Computed values

1. VGe2 (space group I4/mmm): G₀W₀@r2SCAN inelastic lifetime τ of 2 eV electrons in the G0W0 approximation 6.4 fs, G0W0 electron inelastic mean free path at 2 eV 2.1 nm, G0W0 electron inelastic mean free path at 5 eV 1.4 nm, G0W0 quasiparticle lifetime of holes 2 eV below the Fermi level 4.7 fs, hole IMFP at 2 eV (G0W0) 3.5 nm
2. KCu3O2 (space group P-3m1): r2SCAN+rVV10 ρ 4.18 g/cm3, formation energy with respect to competing phases 76 meV/atom, cohesion energy 3.92 eV per atom
3. AlCr2V3O12 (space group C2/m): r2SCAN+U, with HSE06's ε∞ total (electronic + ionic) dielectric constant 28.1
4. TiNb4N10 (space group P4/mmm): r2SCAN meta-GGA (remark: the magnetic order is undecided) largest atom-resolved magnetic moment 0.04 μ_B, magnetisation μ0M 0.04 T, abs(P(EF)) 17 %
5. CuAu-I GaAlAs2: r2SCANh theoretical lowest direct bandgap 2.06 eV, theoretical band gap with SOC 1.85 eV, ρ 4.51 g/cm3, formation energy with respect to competing phases 5 meV/atom
6. InGe3Te (space group R-3m): HSE06 hybrid DFT theoretical band gap Eg 0.41 eV
7. GaSiAsSe (space group P-6m2), temperature: 300: Boltzmann equation in r2SCAN+D4 BTE-calculated mean phonon thermal conductivity κph at room temperature using the r²SCAN functional 36.21 W/mK, lattice contribution to the thermal conductivity along the least conducting axis at room temperature, calculated by solving the BTE with the r²SCAN functional 1.17 W/mK, lattice thermal conductivity anisotropy κ_max/κ_min at room temperature (dispersion-corrected r2SCAN) 46.0, mean relative phonon linewidth at room temperature (dispersion-corrected r2SCAN) 0.5 %, relative coherence contribution to the lattice thermal conductivity at room temperature (BTE, r2SCAN) 0.10 %
8. Fe4B6O13 (space group Cm): r2SCAN+U heat of formation -2.19 eV per atom
9. Lu4Ir7As6 (space group Im-3m): r2SCAN meta-GGA G-modulus 64 GPa, elastic modulus (E) 171 GPa
10. Ba2LaGaSe5 (space group Ima2), gap: HSE06, wavelength: 248, period: 100, width: 30, height: 150: r2SCAN with the gap of HSE06, with independent particles Re(ñ) of the film at 248 nm 2.98, 248 nm k value of the film 1.38
11. LiPtHg (space group F-43m): r2SCAN+rVV10 net spin moment 0.00 μB/atom
12. TbNbO4 (space group C2/c): r2SCAN meta-GGA (remark: 4f moments left out) net spin moment 0.00 μB/atom